First-principles data

hexagonal Zr₅CuIn₃ (P-62m) (NM calculation) was studied in DFT-r2SCAN, where its ρ equals 7.44 g/cm³, its cohesive energy equals 4.73 eV atom⁻¹ and its DOS at the Fermi level equals 0.956 per eV per atom.
monoclinic Tm₂C₂Te (C2/c) was studied in HISS (remark: 4f levels left out), where its calculated HISS band gap equals 0.00 eV.
Within DFT-r2SCAN, tetragonal AgCuHgGeTe₄ (I-4) is found to have a volume of 30.4 Å^3/atom.
tetragonal SrMg₇Zn₈Si₁₆As₃₂ (I-4) was studied in r2SCANh, where its volume equals 22.7 Å^3/atom.
Within DFT-r2SCAN, HfPtSi (F-43m) is found to have a total magnetic moment per atom of 0.00 μB per atom.
orthorhombic KCuZrS₃ (Cmcm) was studied in an optimally tuned hybrid (PBE-based, with a spin-orbit correction), where its calculated band gap indirectness (E_dir − E_g) from the optimally tuned hybrid equals 0.03 eV.
Within DFT-HSE06, orthorhombic MgAlCrS₄ (Imma) is found to have an E_form of -1.29 eV atom⁻¹.
orthorhombic CsTaWO₆ (Imma) was studied in DD-r2SCANH with spin-orbit coupling, where its calculated band gap equals 4.74 eV. Measurements on CsTaWO6 (defect pyrochlore, Fd-3m) find an optical gap of 3.8 eV (powder, undoped).
Within DFT-HSE06, monoclinic AgBi₂₄Sb₇Se₄₈ (Cm) is found to have a calculated band gap of 0.00 eV.
β-indium(II) selenide was studied in DFT-r2SCAN, where its ρ equals 5.21 g/cm³, its energy above the lowest-energy combination of other phases equals -61 meV atom⁻¹ and its cohesive energy equals 3.14 eV atom⁻¹. Experimentally, it has a density of 5.55 g/cm³ (hexagonal).
Heusler Co₂HfGa was studied in DFT-r2SCAN, where its ρ equals 11.14 g/cm³, its energy above the lowest-energy combination of other phases equals -72 meV atom⁻¹, its cohesive energy equals 5.12 eV atom⁻¹ and its DOS at the Fermi level equals 0.24 per eV per atom.
yavapaiite-type BaHf(PO₄)₂ was studied in r2SCAN+rVV10, where its bulk modulus equals 64 GPa.
An isolated Os impurity in monoclinic Mo₅C₂ (C2/c) was studied in DFT-r2SCAN, where its solution energy of Os equals 0.24 eV, its enthalpy of dissolution per Os atom at saturation equals 0.30 eV and its volume change per Os solute atom equals -1.7 Å^3.
Within BEEF-vdW, on RPBE's structures, a (001) slab of orthorhombic Mn₂CoPb₃ (Cmmm) is found to have an O adsorption energy (BEEF-vdW) of -0.90 eV.
triclinic Ni₂Rh₁₃ (P-1) was studied in DFT-r2SCAN, where its ΔE for the lowest-energy site swap of two unlike atoms equals -0.04 eV.
Within r2SCAN+U, a (02-3) slab of triclinic Nd₈YCr₇O₂₄ (P-1) (remark: 4f levels left out) is found to have an ionisation energy of 5.04 eV.